Within r2SCAN+rVV10 on rescaled r2SCAN geometries, C trapped at a vacancy of N in hexagonal niobium nitride (P$\bar{6}$m2, No. 187) (remark: not checked against measurements) is found to have a log10 of the vacancy concentration per host atom required to trap 50% of the C at 100 °C of -109.9, a log10 of the vacancy concentration per host atom required to trap 50% of the C at 400 °C of -60.8 and a log10 of the vacancy concentration per host atom required to trap 50% of the C at 800 °C of -38.0.
Within LDA, a perovskite SrTiO$_3$/SrZrO$_3$ (110) superlattice (1 and 3 cation planes in turn, stress-free, space group P21, pseudocubic axes a ≤ b) (remark: not checked against measurements) is found to have a lattice parameter along the a axis of 4.003 Å, a b of 4.003 Å, a c of 4.033 Å, a V$_{cell}$/Z of 64.63 Å³, a mean metal–anion–metal bridging angle between octahedra of 156.8 ° and a maximum deviation of the cell angles from 90° of 0.3 °.
Within CCSD(T)//ωB97X-D3(BJ), the gas-phase ligand-exchange reaction MoO(CH$_3$)Cl$_3$ + Al(CH$_3$)$_3$ → MoO(CH$_3$)$_2$Cl$_2$ + Al(CH$_3$)$_2$Cl (remark: not checked against measurements) is found to have an enthalpy of reaction at 298 K of -79.6 kJ mol⁻¹.
CH$_2$ on C$_6$H$_6$-precovered Mo(110) (1.7 C$_6$H$_6$/nm²) (1.75 nm² cell) was studied in RPBE//rev-vdW-DF2 (remark: the same calculation in rev-vdW-DF2 missed its lab check on clean surfaces; the clean surface's cell may differ in width), where its adsorption energy relative to that on the clean surface (positive = destabilized) equals 0.12 eV.
Ce-doped MgZnO$_2$ (Pmc2₁), 6.25% Ce_Mg, 1.3×10²¹ cm⁻³ (ordered alloy, periodic array of neutral dopants, at the undoped r2SCAN lattice, no spin-orbit coupling) was studied in TASK on r2SCAN geometries (remark: the same calculation in HSE06 missed its lab check), where its optical effective mass along a of the undoped host in the rigid-band approximation at the same electron concentration equals 0.502 m0, its electron optical effective mass along b from the rigid bands of the pristine host at equal carrier density equals 0.531 m0 and its c-axis electron conductivity mass of the pristine host under equivalent rigid-band n-type doping equals 0.513 m0.
Within r²SCAN, a Mg–H defect pair ($\mathrm{Mg_{Hf}}$–$\mathrm{H_{i}}$) in ordered Hf$_{0.5}$Zr$_{0.5}$O$_2$ (Pc, No. 7) (net spin 1 μB at charge +2 and 0 μB at charge +1, in a metastable form at charge +1) (remark: one charge would lose its carrier to a band; such values missed their lab check) is found to have a ħω_eff, charge state q = +2, along the +2/+1 configuration coordinate of 27 meV, a relaxation energy in charge state +1, from the equilibrium geometry of charge state +2 of 1.14 eV, a Huang–Rhys factor in charge state +1, starting from the geometry of charge state +2 of 30, a ħω_eff, charge state q = +1, along the +2/+1 configuration coordinate of 32 meV and a spectral width of the emission at T = 0 K (e⁻ capture, initial q = +2) of 0.54 eV.
Within r²SCAN, an O atom (bonded to 2 Ga and 1 Zn; 3.36 Å from the defect) at interstitial H (charge +1; as a hydroxyl; nearest metals Zn at 2.3 Å, Ga at 2.3 Å, Zn at 2.4 Å, Ga at 2.6 Å and Ga at 2.6 Å) in amorphous Ga-Zn oxide (Ga:Zn = 1:1) (remark: such values missed their lab check; a learned potential made the glass) is found to have a ¹⁷O NMR quadrupolar coupling parameter C_Q of 4.67 MHz and an EFG asymmetry parameter η of 0.58.
Within HSE06 + one-dimensional multiphonon theory, a Sb atom occupying a La lattice site ($\mathrm{Sb_{La}}$) in A-lanthanum oxide (net spin 0 μB at charge +2 and 1 μB at charge +1, in a metastable form at charge +2) (remark: one charge is never the lowest (negative U); the host also self-traps holes; depends on where the coupling is taken; such values missed their lab check badly, and real capture can be far faster) is found to have a direct multiphonon hole capture cross-section at room temperature, charge state +1 of 9.2e-17 cm², a direct multiphonon hole capture cross-section at 150 K, charge state +1 of 1.5e-17 cm², a direct multiphonon hole capture cross-section at 450 K, charge state +1 of 2.5e-16 cm², a C$_p$ (300 K, direct multiphonon capture, defect charge q = +1 before capture) of 7.1e-10 cm³/s and a thermal activation energy of σ$_p$ near 300 K, hole capture by the defect in charge state +1 of 0.07 eV.
Within optB88-vdW//rev-vdW-DF2, H abstraction from adsorbed cyclopentadiene by the Pt(111) surface to form Cp(ads) and H(ads) (remark: the same calculation in rev-vdW-DF2 missed its lab check) is found to have an E$_{TS}$ − E$_{IS}$, with the adsorbed reactant as initial state of 0.84 eV and a transition-state energy referenced to the vapour-phase reactant of -1.41 eV.
Within r2SCAN ΔSCF on r2SCAN+rVV10 geometries, a Ga atom (in C2H6Ga; bonded to 2 C, and to 2 O of the surface) of reacted GaMe3 (split into C2H6Ga (on O) and CH3O (with O from the slab, with no bond to the surface)) on clean (111)-oriented Cu$_2$O surface (coverage 0.81 per nm²) (remark: not checked against measurements; another termination may be more stable; the surface is metastable, as it has a lower form; includes a rearrangement of the slab; other products may be lower) is found to have a Ga 2p3/2 binding energy shift relative to Ga bonded to 3 C in gas-phase trimethylgallium of -1.18 eV, a ΔBE_initial(Ga 2p3/2) vs. Ga bonded to 3 C in gas-phase GaMe3 of 0.27 eV and a ΔE$_{FS}$, final-state Ga 2p3/2 shift relative to Ga with 3 C neighbors in free Ga(CH3)3 of -1.45 eV.
H-capped diamond(111) (one H on every first-layer C) with adsorbed NH$_2$ (coverage 1.14 per nm², intact) was studied in r2SCAN+rVV10 (remark: at best metastable, as a reacted form is lower in r2SCAN+rVV10), where its nearest nonbonded approach of adsorbate N to surface H equals 2.08 Å and its largest N-H bond length change upon adsorption equals 0.001 Å.
The etch step (*O)3SiF + HF(g) + H2O(g) → (*O)2SiF2 + *OH + H2O(g) (HF breaking the Si-O back bond, with H2O as the proton's relay) on amorphous SiO$_2$ with 1.4 × 10¹⁴ free OH groups/cm² (at the Si that starts bonded to F at 1.58, O at 1.63, O at 1.63 and O at 1.65 Å, whose 1.65 Å bond breaks, 1.45 nm² cell) was studied in HSE06-D3(BJ)//r2SCAN+rVV10 (remark: r2SCAN+rVV10 missed its lab check on barriers; a barrierless path may exist; a lower path may exist; one patch of a glass that a learned potential made; one site of one small amorphous model; other bonds change too; the saddle covers only part of the step; the surface is metastable, as it has a lower form), where its activation energy E$_a$ with respect to the adsorbed reactant state equals 1.09 eV, its saddle-point energy relative to the separated-reactant asymptote equals 0.04 eV and its backward barrier from the surface-bound products equals 2.52 eV.
Within r²SCAN, an O atom (bonded to 4 In; 3.99 Å from the defect) at interstitial H (charge +1; as a hydroxyl; nearest metals Zn at 2.4 Å, Ga at 2.5 Å, In at 2.6 Å, In at 2.8 Å and In at 2.9 Å) in a-InGaZnO (In:Ga:Zn = 4:1:1) (remark: not checked against measurements; a learned potential made the glass; without the cell's charged background, about 0.2 eV higher per unit of positive charge; with the core hole its sign may differ) is found to have an initial-state contribution to the O 1s binding energy shift from the average over O atoms in the defect-free film of 0.18 eV and an initial-state oxygen 1s core-electron binding energy minus that of the same atom without the defect of 0.08 eV.
A Li–Ti defect pair ($\mathrm{Li_{Ga}}$–$\mathrm{Ti_{Ga}}$) in β-gallium oxide (C2/m, No. 12) (charge +2, spin 3/2, on the Ga site with 4 O at a mean 1.84 Å and the Ga site with 6 O at a mean 2.00 Å, about Cs symmetry, nucleus: Ga with 6 O at 1.93 to 2.05 Å, 2.03 Å from the atom with the most spin, mean of 2 alike) was studied in PBEsol on HSE06 geometries (remark: the ground state is unsure), where its ⁶⁹Ga nuclear quadrupole coupling eQV_zz/h equals 10.7 MHz and its Voronoi atomic spin population ρ equals -0.007 electrons.
The ligand transfer F* + GaCl3 → Cl* + GaFCl2, which hands Cl to a top Sc atom (originally bonded to 5 F) on fivefold site on the (100) surface of ScF$_3$ (1.62 nm² cell) was studied in HSE06-D3(BJ)//r2SCAN+rVV10 (remark: not checked against measurements), where its energy of the most strongly bound state found relative to the separated reactants equals -2.23 eV and its energy of the separated products relative to the most strongly bound state found equals 2.70 eV.
Within r2SCAN on r2SCAN+rVV10 geometries, S-site-doped 2H-WS$_2$ (P63/mmc) with an atomic ratio Se/(S + Se) of 1% (3.7×10²⁰ cm⁻³) (bulk layered crystal, periodic array of neutral dopants, at the undoped r2SCAN+rVV10 lattice, no spin-orbit coupling) (remark: not checked against measurements) is found to have a theoretical host bandgap before doping of 1.149 eV and a theoretical E$_g$ between filled and empty bands (doped supercell, sampled k-points) of 1.146 eV.